Calculated properties

[PET-OMat-S (machine-learned potential)] In3AlSb4 (space group C2), neutral Al-on-Sb antisite (next to 2 Al and 2 In), 48-atom cell, from the pure elements: E_form = 1.66 eV
[r2SCAN] monoclinic Ni5Ga6 (space group C2/m, #12), neutral Ni vacancy (V(Ni)) (site 2 of 3), 33-atom cell, Ni-rich: E_form = 0.61 eV
[LDA] trigonal In2AlPAs2 (space group P3m1, #156), neutral In on the As site (In(As)) (site 2 of 4), 48-atom cell, from the pure elements (remark: doubtful: it includes the strain energy of another functional's geometry): E_form = 2.38 eV
[PBEsol] trigonal Sc3Ir2Ga3 (space group P31m, #157), neutral Ir on the Sc site (Ir(Sc)), 24-atom cell, from the pure elements: E_form = 1.39 eV
[PBEsol] Mg3Ag4Al (space group R-3m), neutral Al-on-Ag antisite (next to 6 Ag, 1 Al and 7 Mg), 32-atom cell, from the pure elements: E_form = 0.81 eV
[optB88-vdW] cubic BaB6 (space group Pm-3m, #221), neutral interstitial Ba (Ba(i)), 56-atom cell, Ba-rich (remark: doubtful: it includes the strain energy of another functional's geometry): E_form = 10.13 eV
[AM05] tetragonal Ba2CdH6 (space group I4/mmm, #139), neutral Ba vacancy (V(Ba)), 45-atom cell, from the pure elements (remark: doubtful: it includes the strain energy of another functional's geometry): E_form = 5.54 eV
[PBEsol] cubic Mo6PtAg (space group Pm-3, #200), neutral Ag on the Pt site (Ag(Pt)), 32-atom cell, from the pure elements: E_form = 1.95 eV
[HSE06] orthorhombic MoBr3 (space group Pmmn, #59), neutral Mo vacancy (V(Mo)), 32-atom cell, Br-rich (remark: doubtful: it includes the strain energy of another functional's geometry): E_form = 0.21 eV
[r2SCAN] V3Cr2Al2 (space group R-3m), neutral Cr vacancy, 28-atom cell, from the pure elements (remark: doubtful: it includes the strain energy of another functional's geometry): E_form = 1.99 eV
[PBEsol] Mg3La4 (space group Cmmm), neutral La vacancy (14-fold site), 28-atom cell, Mg-rich: E_form = 0.98 eV
[SCAN+rVV10] ZrMo2Se4Te2, neutral Te vacancy (V(Te)) (next to 1 Mo and 2 Zr) in a sheet, 27-atom cell, from the pure elements (remark: doubtful: it includes the strain energy of another functional's geometry): E_form = 1.68 eV
[r2SCAN] monoclinic In4Ga3AlAs8 (space group Pm, #6), neutral In vacancy (V(In)) (site 3 of 4), 32-atom cell, from the pure elements (remark: doubtful): E_form = 3.80 eV
[r2SCAN] TiCu3Zn4 (space group P4/mmm), neutral Zn vacancy, 32-atom cell, from the pure elements: E_form = 1.46 eV
[HSE06] triclinic H4MnPO5F (space group P-1, #2), neutral H vacancy (V(H)) (site 3 of 4), 24-atom cell, from the pure elements (remark: doubtful: it includes the strain energy of another functional's geometry): E_form = 1.95 eV
[r2SCAN-L] ZrPt2Si2 (space group P4/nmm), neutral Zr interstitial, 40-atom cell, from the pure elements (remark: doubtful: it includes the strain energy of another functional's geometry): E_form = 3.91 eV
[r2SCAN] cubic TiAuZn2 (space group Fm-3m, #225), neutral Zn vacancy (V(Zn)), 32-atom cell, from the pure elements: E_form = 0.41 eV
[r2SCAN] orthorhombic MgMoO4 (space group Cmcm, #63), neutral Cu interstitial (Cu(i)), 36-atom cell, from the pure elements: E_form = 2.22 eV
[r2SCAN+rVV10] monoclinic Al3N2P (space group Cm, #8), neutral Al vacancy (V(Al)) (site 2 of 6), 36-atom cell, from the pure elements (remark: doubtful: it includes the strain energy of another functional's geometry): E_form = 4.88 eV
[MACE-MPA-0 (machine-learned potential)] orthorhombic LiBC2O4F2 (space group Cmcm, #63), neutral C vacancy (V(C)), 40-atom cell, from the pure elements: E_form = 2.75 eV
[LDA] cubic Fe5Al3 (space group Im-3m, #229), neutral Fe vacancy (V(Fe)) (next to 8 Fe), 32-atom cell, Al-rich (remark: doubtful: it includes the strain energy of another functional's geometry): E_form = 2.29 eV
[HSE06] trigonal SrRhO6I (space group P312, #149), neutral F interstitial (F(i)), 27-atom cell, from the pure elements (remark: doubtful: it includes the strain energy of another functional's geometry): E_form = 0.51 eV
[r2SCAN+D4] In3Al5PAs7 (space group Pm), neutral Al-on-As antisite (site 7 of 7), 32-atom cell, from the pure elements (remark: doubtful): E_form = 3.60 eV
[PET-OMAD-S (machine-learned potential)] Y3Au2Al (space group P4/mmm), neutral B interstitial, 24-atom cell, from the pure elements: E_form = 0.89 eV
[r2SCAN+SOC] AgCu2Al (space group P4mm), neutral Cu vacancy (9-fold site), 32-atom cell, from the pure elements: E_form = 0.69 eV
[SevenNet-0 (machine-learned potential)] orthorhombic SrCaHf2O6 (space group Imm2, #44), neutral O vacancy (V(O)) (site 1 of 3), 30-atom cell, from the pure elements: E_form = 7.74 eV
[PBEsol] hexagonal TaAgS2 (space group P63/mmc, #194), neutral Ag vacancy (V(Ag)), 32-atom cell, from the pure elements: E_form = 0.04 eV
[r2SCAN+D4] orthorhombic C3N (space group Cmmm, #65), neutral C on the N site (C(N)), 32-atom cell, C-rich (remark: doubtful): E_form = 3.24 eV
[PBEsol] Cd3Zn4S7 (space group Cm), neutral S vacancy (site 4 of 7), 28-atom cell, from the pure elements (remark: doubtful: it relaxed to a cell whose proportions differ from the given one's by over 8%): E_form = 2.49 eV
[optPBE-vdW] Rh2Cu5 (space group P-1), neutral Cu vacancy (next to 9 Cu and 3 Rh), 28-atom cell, Cu-rich (remark: doubtful: it includes the strain energy of another functional's geometry): E_form = 1.03 eV
[r2SCAN] BiTaO4 (space group Pnc2), neutral O vacancy (3-fold site), 24-atom cell, from the pure elements: E_form = 4.66 eV
[r2SCAN] trigonal ZrTa3V8 (space group P3m1, #156), neutral vanadium vacancy (Vac(V)) (site 1 of 4), 36-atom cell, from the pure elements: E_form = 2.55 eV